r2SCAN predicts that cubic CeIn3 (111) (space group Pm-3m) has an electron work function of 3.67 eV.

r2SCAN predicts that orthorhombic Nb2RuIr3 (111) (space group Cmmm) has an electron work function of 4.36 eV.